Simulation summary

r2SCAN gives a neutral missing Rh atom in Rh2PdSn (I4/mmm, no. 139) (32-atom cell, chemical potentials of the pure elements) a defect formation enthalpy ΔHf of 0.51 eV.
r²SCAN+rVV10 predicts that neutral antisite Ir on the Zn sublattice (site 2 of 2) in TaIrZn2 (I-4m2, no. 119) (32-atom cell, chemical potentials of the pure elements) has a defect formation enthalpy ΔHf of -0.40 eV.
LDA gives a neutral Zn vacancy in Y3AuZn2 (P4/mmm) (24-atom cell, from the pure elements) (remark: doubtful: it includes the strain energy of another functional's geometry) a defect formation enthalpy ΔHf of 1.36 eV.
r2SCAN predicts that neutral O at an interstitial site in Co7NiB8 (Pm, no. 6) (32-atom cell, chemical potentials of the pure elements) has a defect formation enthalpy ΔHf of 4.00 eV.
r2SCAN gives a neutral missing Hf atom in ordered Hf0.5Zr0.25Ti0.25Si2 (C222, no. 21) (24-atom cell, chemical potentials of the pure elements) a defect formation enthalpy ΔHf of 4.27 eV.
HSE06 predicts that a neutral missing S atom (site 1 of 2) in SrCu2GeS4 (P3_221, no. 154) (24-atom cell, chemical potentials of the pure elements) (remark: doubtful: it includes the strain energy of another functional's geometry) has a defect formation enthalpy ΔHf of 2.06 eV.
HSE06 predicts that a neutral missing O atom (site 4 of 4) in ordered Mg2Sn0.5Si0.5O4 (P3m1, no. 156) (42-atom cell, chemical potentials of the pure elements) (remark: doubtful: it includes the strain energy of another functional's geometry) has a defect formation enthalpy ΔHf of 3.34 eV.
PBEsol gives neutral Li at an interstitial site in hexagonal gadolinium trihydride (P-3c1, no. 165) (Gd-rich environment, 24 atoms per supercell) a defect formation enthalpy ΔHf of 0.28 eV.
r2SCAN gives neutral Li at an interstitial site in fluorite plutonium dioxide (O-rich environment, 24 atoms per supercell) (remark: doubtful: it includes the strain energy of another functional's geometry) a defect formation enthalpy ΔHf of -1.05 eV.
LDA predicts that neutral antisite Sn on the Ge sublattice (site 2 of 2) in ordered Sn0.5Ge0.2Si0.3 (Imm2, no. 44) (30-atom cell, chemical potentials of the pure elements) (remark: doubtful: it includes the strain energy of another functional's geometry) has a defect formation enthalpy ΔHf of -0.19 eV.
r²SCAN+D3(BJ)-ATM gives a neutral missing K atom (site 1 of 2) in K2TiNbO6 (P4mm, no. 99) (30-atom cell, chemical potentials of the pure elements) (remark: doubtful: it includes the strain energy of another functional's geometry) a defect formation enthalpy ΔHf of 5.23 eV.
r2SCAN predicts that a neutral missing Hf atom in ordered Hf0.2Zr0.2Ti0.6N (R3m, no. 160) (40-atom cell, chemical potentials of the pure elements) has a defect formation enthalpy ΔHf of 2.24 eV.
r2SCAN gives a neutral missing La atom (next to 6 Se) in ordered La2S0.5Se2.5 (Immm, no. 71) (30-atom cell, chemical potentials of the pure elements) a defect formation enthalpy ΔHf of 9.36 eV.
PET-MAD-S 1.6 (machine-learned potential) predicts that neutral B at an interstitial site in Cu2In (Fd-3m, no. 227) (In-rich environment, 24 atoms per supercell) has a defect formation enthalpy ΔHf of 2.35 eV.
PBEsol gives neutral antisite Mo on the W sublattice (site 1 of 3) in TaW3MoN5 (P3m1, no. 156) (40-atom cell, chemical potentials of the pure elements) a defect formation enthalpy ΔHf of -0.46 eV.
r2SCAN gives a neutral missing Ni atom (site 1 of 4) in Sc3Ni8In (P3m1, no. 156) (36-atom cell, chemical potentials of the pure elements) a defect formation enthalpy ΔHf of 1.92 eV.
r2SCAN predicts that neutral antisite Mg on the Al sublattice in ordered MgGa0.5Al1.5O4 (R3m, no. 160) (56-atom cell, chemical potentials of the pure elements) has a defect formation enthalpy ΔHf of 3.88 eV.
PET-OMat-S (machine-learned potential) gives a neutral missing Ge atom (3-fold site) in La3Pt4Ge4 (Immm, no. 71) (33-atom cell, chemical potentials of the pure elements) a defect formation enthalpy ΔHf of 2.02 eV.
rVV10 gives a neutral missing Te atom (site 4 of 6) in Sc2BiSbTe6 (Cm, no. 8) (30-atom cell, chemical potentials of the pure elements) a defect formation enthalpy ΔHf of 2.53 eV.
r²SCAN+SOC gives a neutral missing Ta atom (next to 7 Ta and 7 W) in Ta7W5 (Cmmm, no. 65) (W-rich environment, 24 atoms per supercell) (remark: doubtful: it includes the strain energy of another functional's geometry) a defect formation enthalpy ΔHf of 4.14 eV.
r2SCAN predicts that a neutral Zn vacancy (site 2 of 3) in Sr5Zn6 (Cmmm) (33-atom cell, Sr-rich) has a defect formation enthalpy ΔHf of 0.35 eV.
BEEF-vdW predicts that a neutral missing Au atom (4-fold site) in Sr2MgAu3Al4 (P-4m2, no. 115) (30-atom cell, chemical potentials of the pure elements) (remark: doubtful: it includes the strain energy of another functional's geometry) has a defect formation enthalpy ΔHf of 2.56 eV.
rev-vdW-DF2 gives neutral antisite Zn on the Cd sublattice (site 3 of 4) in Cd4Zn2Se5Te (P3m1, no. 156) (36-atom cell, chemical potentials of the pure elements) (remark: doubtful: it includes the strain energy of another functional's geometry) a defect formation enthalpy ΔHf of -0.34 eV.
PET-OMAD-S (machine-learned potential) gives a neutral missing Hf atom (site 2 of 3) in Hf5Ga6 (Cmmm, no. 65) (Hf-rich environment, 44 atoms per supercell) a defect formation enthalpy ΔHf of 2.99 eV.
r²SCAN+D3(BJ)+SOC predicts that a neutral missing Ta atom in TaW2Mo (F-43m, no. 216) (32-atom cell, chemical potentials of the pure elements) has a defect formation enthalpy ΔHf of 4.79 eV.
r2SCAN predicts that a neutral missing Y atom in Y6UO12 (R-3, no. 148) (38-atom cell, chemical potentials of the pure elements) has a defect formation enthalpy ΔHf of 14.36 eV.
PBEsol gives a neutral Ru vacancy in RuWO5 (Amm2) (28-atom cell, from the pure elements) a defect formation enthalpy ΔHf of 3.83 eV.
rev-vdW-DF2 gives a neutral Sc vacancy in ScRuGa (P-62m) (27-atom cell, from the pure elements) (remark: doubtful: it includes the strain energy of another functional's geometry) a defect formation enthalpy ΔHf of 3.24 eV.
HSE06 gives neutral antisite Ni on the Ge sublattice in Ni5GeS2 (I4/mmm, no. 139) (32-atom cell, chemical potentials of the pure elements) (remark: doubtful: it includes the strain energy of another functional's geometry) a defect formation enthalpy ΔHf of -0.19 eV.
vdW-DF2 predicts that a neutral missing Ti atom in bismuth sodium titanate (P4mm, no. 99) (40-atom cell, chemical potentials of the pure elements) has a defect formation enthalpy ΔHf of 12.54 eV.
optB88-vdW predicts that a neutral missing Si atom (4-fold site) in Ta2RuNiSi2 (R3m, no. 160) (24-atom cell, chemical potentials of the pure elements) (remark: doubtful: it includes the strain energy of another functional's geometry) has a defect formation enthalpy ΔHf of 3.87 eV.
r²SCAN+rVV10 predicts that neutral O at an interstitial site in Ca2Ag3Ga4Al (P-4m2, no. 115) (30-atom cell, chemical potentials of the pure elements) (remark: doubtful: it includes the strain energy of another functional's geometry) has a defect formation enthalpy ΔHf of -3.36 eV.